According to DFT-PBEsol, the (100) Ag1 Ba1 Ni1 P2 surface in No. 119 (d_slab = 6.2 Å) has a calculated E_g of 0.0 eV.

At the MACE-MPA-0 (machine-learned potential) level, the (001) Nb1 Si6 W2 surface in No. 12 (d_slab = 9.0 Å) shows a γ_surf of 2.5 J/m2.

According to PET-MAD-S 1.6+D3(BJ) (machine-learned potential), an ultrathin sheet of ordered In0.5Ga0.5Se0.5Te0.5 in No. 8 (1-layer) has a cleaving energy of 0.3 J/m2.

According to DFT-r2SCAN, Al2 Rh1 Ru1 in No. 123 has a VRH shear modulus G of 129.6 GPa, a VRH Young's modulus of 324.7 GPa, an energy relative to the composition-weighted average of RhAl and RuAl in their Pm-3m forms of -48.95 meV per atom, a Poisson's ratio (Hill) of 0.253, a speed of sound (longitudinal, polycrystalline) of 6.948 km/s and a polycrystalline transverse sound velocity of 3.995 km/s.

At the SevenNet-0+D3(BJ) (machine-learned potential) level, the (11-20) facet of zinc silicon nitride (ZnSiN2) in No. 166 (d_slab = 8.5 Å) shows a γ_surf of 2.2 J/m2.

At the DFT-PBE level, ordered CdTe0.375Se0.625 in No. 8 shows a V/N of 32 Å³/atom.

According to PET-MAD-S 1.6 (machine-learned potential), In4ScAlAs2N4 in P3m1 has a V/N of 18 Å³/atom.

At the HSE03 level, a (010) surface slab of titanium monosilicide (TiSi) (thickness ~7 Å, Cu replacing the outermost Si atoms) shows a largest on-site spin moment of 0.905 μ_B.